Simulation summary

high-pressure clinoenstatite (MgSiO3) (C2/c), Pb substituting for Si, 12.5% Pb; HSE06 hybrid DFT; a 9.596 Å; cell parameter along the b axis 8.947 Å; c 5.101 Å; mean dopant-site bond length (CN = 4) 2.026 Å; volume change per atom 4.518 %
trirutile VTa2O6, point defect Bi_V, 1 in 4; r2SCAN meta-GGA (remark: not the ground state); a 4.818 Å; c 9.286 Å; mean dopant-site bond length (CN = 6) 2.284 Å; volume change per atom 3.886 %
NbNi2Al (P63/mmc), Zn substituting for Al, 1 in 8; r2SCAN meta-GGA; a 4.017 Å; c 7.667 Å; mean dopant-site bond length (CN = 6) 2.428 Å; volume change per atom -0.116 %
β-dibarium titanate, point defect Sb_Ti, 1 in 4; r2SCAN meta-GGA; a 6.247 Å; cell parameter along the b axis 7.732 Å; c 11.82 Å; mean dopant-site bond length (CN = 4) 1.962 Å; volume change per atom 2.044 %